Formula; Symmetry; Theory; Energy of formation [eV/atom]
orthorhombic Ag5Cu; Cmmm, orthorhombic; r2SCAN; 0.06
Na6Pt2O; Fm-3m; r2SCAN; -0.38
trigonal W2Hf3ScC6; P3m1, trigonal; r2SCAN; -0.70
cubic BiPb6La; Fm-3m, cubic; r2SCAN; -0.21
tetragonal Cu3Li; I4/mmm, tetragonal; r2SCAN; 0.00
LuNiSi2; Cmcm; r2SCAN; -0.81
Y10Rh3Pd27; I4/m; PBEsol; -0.81
rhombohedral AlGa6Zn2Ni9; R-3, rhombohedral; r2SCAN; -0.38